Simulation summary

Calculations on SrAlGeH (space group P3m1) (at 300 K) with r2SCAN yield a cubic force at classical thermal amplitudes (% of harmonic) of 19, a percent of heat-carrying phonon scattering due to four-phonon processes of 13 and a coherences' conductivity κ_C as a percentage of total lattice thermal conductivity of 1.

With r2SCAN+U, we obtain for SrMgCoF6 (space group P-31c, #163) a vib. free energy (50 K) of 49 meV atom⁻¹, a vib. free energy (100 K) of 47 meV atom⁻¹, a vib. free energy (200 K) of 34 meV atom⁻¹, a vib. free energy (298 K) of 13 meV atom⁻¹, a vib. free energy (600 K) of -92 meV atom⁻¹ and a vib. free energy (1000 K) of -289 meV atom⁻¹.